CsCl-type ScAl by PBEsol + Boltzmann transport with electron-phonon scattering (remark: the same calculation in r2SCAN missed its lab check) → electron-phonon resistivity ρ_e-ph at T = 295 K 15.4 μΩ cm, EMFP at 295 K (ρλ product / phonon-limited resistivity) 13.0 nm
WRh3 in P63/mmc, no. 194 by r2SCAN + Boltzmann transport (remark: this method missed its lab check) → phonon-limited electrical resistivity along a at 295 K 22.8 μΩ cm, c-axis phonon-limited resistivity at 295 K 18.8 μΩ cm, ρ_ph,avg at 295 K (average over directions) 21.2 μΩ cm
NiAs-type CuSn in P63/mmc, no. 194 by RPBE + Boltzmann transport with electron-phonon scattering (remark: the same calculation in r2SCAN missed its lab check) → phonon-limited electrical resistivity along a at 295 K 6.40 μΩ cm, c-axis phonon-limited resistivity at 295 K 8.71 μΩ cm, electron-phonon resistivity ρ_e-ph at 295 K (inverse of the orientationally averaged conductivity) 7.02 μΩ cm, EMFP at 295 K (ρλ product / phonon-limited resistivity) 13.2 nm
B19 MoIr by r2SCAN+SOC + Boltzmann transport (remark: the same calculation in r2SCAN missed its lab check; the phonons aren't converged) → phonon-limited electrical resistivity along a at 295 K 14.4 μΩ cm, phonon-limited electrical resistivity along b at 295 K 12.6 μΩ cm, c-axis phonon-limited resistivity at 295 K 13.3 μΩ cm, ρ_ph,avg at 295 K (average over directions) 13.4 μΩ cm
rock-salt hafnium carbide by r2SCAN + Boltzmann transport with electron-phonon scattering (remark: this method missed its lab check) → electron-phonon resistivity ρ_e-ph at T = 295 K 12.9 μΩ cm, EMFP at 295 K (ρλ product / phonon-limited resistivity) 21.6 nm
Cu3Au-type NaPb3 by r2SCAN + Boltzmann transport with electron-phonon scattering (remark: this method missed its lab check) → electron-phonon resistivity ρ_e-ph at T = 295 K 30.1 μΩ cm, EMFP at 295 K (ρλ product / phonon-limited resistivity) 3.35 nm
ScAu2In in Fm-3m, no. 225 by RPBE + Boltzmann transport with electron-phonon scattering (remark: the same calculation in r2SCAN missed its lab check; the phonons aren't converged) → electron-phonon resistivity ρ_e-ph at T = 295 K 21.1 μΩ cm, EMFP at 295 K (ρλ product / phonon-limited resistivity) 5.39 nm
BaHg in Pm-3m, no. 221 by RPBE + Boltzmann transport with electron-phonon scattering (remark: the same calculation in r2SCAN missed its lab check) → electron-phonon resistivity ρ_e-ph at T = 295 K 25.8 μΩ cm, EMFP at 295 K (ρλ product / phonon-limited resistivity) 6.27 nm
body-centered cubic molybdenum by RPBE + Boltzmann transport → electron-phonon resistivity ρ_e-ph at T = 295 K 5.80 μΩ cm, electron-phonon resistivity ρ_e-ph at T = 373 K 7.56 μΩ cm, electron-phonon resistivity ρ_e-ph at T = 673 K 14.2 μΩ cm
In in I4/mmm by RPBE + Boltzmann transport with electron-phonon scattering → phonon-limited electrical resistivity along a at 295 K 11.3 μΩ cm, c-axis phonon-limited resistivity at 295 K 11.4 μΩ cm, electron-phonon resistivity ρ_e-ph at 295 K (inverse of the orientationally averaged conductivity) 11.3 μΩ cm, EMFP at 295 K (ρλ product / phonon-limited resistivity) 7.10 nm
WP2 in Cmc21, axes a < c < b by r2SCAN + Boltzmann transport with electron-phonon scattering (remark: this method missed its lab check) → phonon-limited electrical resistivity along a at 295 K 34.1 μΩ cm, phonon-limited electrical resistivity along b at 295 K 47.0 μΩ cm, c-axis phonon-limited resistivity at 295 K 25.9 μΩ cm, electron-phonon resistivity ρ_e-ph at 295 K (inverse of the orientationally averaged conductivity) 33.6 μΩ cm, EMFP at 295 K (ρλ product / phonon-limited resistivity) 13.0 nm
LuAu2 in I4/mmm, no. 139 by RPBE + Boltzmann transport with electron-phonon scattering (remark: the same calculation in r2SCAN missed its lab check) → phonon-limited electrical resistivity along a at 295 K 9.53 μΩ cm, c-axis phonon-limited resistivity at 295 K 7.39 μΩ cm, electron-phonon resistivity ρ_e-ph at 295 K (inverse of the orientationally averaged conductivity) 8.69 μΩ cm, EMFP at 295 K (ρλ product / phonon-limited resistivity) 18.0 nm
NaCl-type tin arsenide by PBEsol + Boltzmann transport with electron-phonon scattering (remark: the same calculation in r2SCAN missed its lab check; the phonons aren't converged) → electron-phonon resistivity ρ_e-ph at T = 295 K 7.46 μΩ cm, EMFP at 295 K (ρλ product / phonon-limited resistivity) 12.5 nm
Ag in Fm-3m by PBEsol + Boltzmann transport with electron-phonon scattering → electron-phonon resistivity ρ_e-ph at T = 295 K 1.60 μΩ cm, EMFP at 295 K (ρλ product / phonon-limited resistivity) 52.3 nm
PtAg3 in Pm-3m, no. 221 by RPBE + Boltzmann transport (remark: the same calculation in r2SCAN missed its lab check) → electron-phonon resistivity ρ_e-ph at T = 295 K 3.14 μΩ cm, electron-phonon resistivity ρ_e-ph at T = 373 K 3.97 μΩ cm, electron-phonon resistivity ρ_e-ph at T = 673 K 7.04 μΩ cm
rock-salt ScP in Fm-3m by RPBE + Boltzmann transport with electron-phonon scattering (remark: the same calculation in r2SCAN missed its lab check) → electron-phonon resistivity ρ_e-ph at T = 295 K 16.2 μΩ cm, EMFP at 295 K (ρλ product / phonon-limited resistivity) 27.1 nm
MoSi2-type Zr2Pd in I4/mmm by r2SCAN + Boltzmann transport with electron-phonon scattering (remark: this method missed its lab check) → phonon-limited electrical resistivity along a at 295 K 19.1 μΩ cm, c-axis phonon-limited resistivity at 295 K 22.5 μΩ cm, electron-phonon resistivity ρ_e-ph at 295 K (inverse of the orientationally averaged conductivity) 20.1 μΩ cm, EMFP at 295 K (ρλ product / phonon-limited resistivity) 6.32 nm
LiRhIn2 in Fm-3m, no. 225 by PBEsol + Boltzmann transport (remark: the same calculation in r2SCAN missed its lab check) → electron-phonon resistivity ρ_e-ph at T = 295 K 8.28 μΩ cm, electron-phonon resistivity ρ_e-ph at T = 373 K 10.6 μΩ cm, electron-phonon resistivity ρ_e-ph at T = 673 K 19.4 μΩ cm
Li in Fm-3m by RPBE + Boltzmann transport → electron-phonon resistivity ρ_e-ph at T = 295 K 9.08 μΩ cm, electron-phonon resistivity ρ_e-ph at T = 373 K 11.7 μΩ cm, electron-phonon resistivity ρ_e-ph at T = 673 K 21.1 μΩ cm
cubic niobium carbide by PBEsol + Boltzmann transport with electron-phonon scattering (remark: the same calculation in r2SCAN missed its lab check) → electron-phonon resistivity ρ_e-ph at T = 295 K 17.9 μΩ cm, EMFP at 295 K (ρλ product / phonon-limited resistivity) 3.96 nm
α-Rh2As by r2SCAN + Boltzmann transport (remark: this method missed its lab check) → electron-phonon resistivity ρ_e-ph at T = 295 K 4.44 μΩ cm, electron-phonon resistivity ρ_e-ph at T = 373 K 5.72 μΩ cm, electron-phonon resistivity ρ_e-ph at T = 673 K 10.6 μΩ cm
CsCl-type SrCd by PBEsol + Boltzmann transport with electron-phonon scattering (remark: the same calculation in r2SCAN missed its lab check) → electron-phonon resistivity ρ_e-ph at T = 295 K 19.8 μΩ cm, EMFP at 295 K (ρλ product / phonon-limited resistivity) 7.51 nm
ZrNiBi in F-43m, no. 216 by PBEsol + Boltzmann transport with electron-phonon scattering (remark: the same calculation in r2SCAN missed its lab check) → electron-phonon resistivity ρ_e-ph at T = 295 K 49.7 μΩ cm, EMFP at 295 K (ρλ product / phonon-limited resistivity) 2.54 nm
6R-calcium disilicide in R-3m, no. 166 by RPBE + Boltzmann transport (remark: the same calculation in r2SCAN missed its lab check) → phonon-limited electrical resistivity along a at 295 K 29.6 μΩ cm, c-axis phonon-limited resistivity at 295 K 28.9 μΩ cm, ρ_ph,avg at 295 K (average over directions) 29.4 μΩ cm